DFT results

DFT (r2SCAN) run on Ba3Sr3Ag4 [Amm2] finished: (ρλ)_max (worst transport axis) = 41.9 ×10⁻¹⁶ Ω m²
DFT (r2SCAN) run on strontium gallium nitride (Sr6Ga5N) [R-3c] finished: (ρλ)_max (worst transport axis) = 46.6 ×10⁻¹⁶ Ω m²
DFT (r2SCAN) run on intermetallic ZrAuGa [P-6m2] finished: (ρλ)_max (worst transport axis) = 41.7 ×10⁻¹⁶ Ω m²
r²SCAN+rVV10 run on Ga2SnBi2 [I4/mmm] finished: (ρλ)_max (worst transport axis) = 12.2 ×10⁻¹⁶ Ω m²
DFT (r2SCAN) run on intermetallic Ti2AuIn [P4/mmm] finished: (ρλ)_max (worst transport axis) = 19.0 ×10⁻¹⁶ Ω m², transport spin polarization = -18 %
r²SCAN+rVV10 run on calcium yttrium telluride (CaY5Te6) [C2/m] finished: (ρλ)_max (worst transport axis) = 24.5 ×10⁻¹⁶ Ω m²
DFT (r2SCAN) run on nickel aluminum germanide (Ni6AlGe) [P4/mmm] finished: (ρλ)_max (worst transport axis) = 17.8 ×10⁻¹⁶ Ω m², transport spin polarization = 4 %
DFT (r2SCAN) run on aluminum zirconium nitride (AlZr4N3) [P6_3/mmc] finished: (ρλ)_max (worst transport axis) = 29.9 ×10⁻¹⁶ Ω m²
DFT (r2SCAN) run on manganese gold nitride (Mn2AuN) [P6_3/mmc] finished: (ρλ)_max (worst transport axis) = 36.8 ×10⁻¹⁶ Ω m²
DFT (r2SCAN) run on V3Pd2 [I4/mmm] finished: (ρλ)_max (worst transport axis) = 32.9 ×10⁻¹⁶ Ω m²
DFT (r2SCAN) run on intermetallic PtCu2Zn5 [I4/mmm] finished: (ρλ)_max (worst transport axis) = 11.1 ×10⁻¹⁶ Ω m²
DFT (r2SCAN) run on intermetallic MgPd12Bi3 [P4/mmm] finished: (ρλ)_max (worst transport axis) = 62.9 ×10⁻¹⁶ Ω m²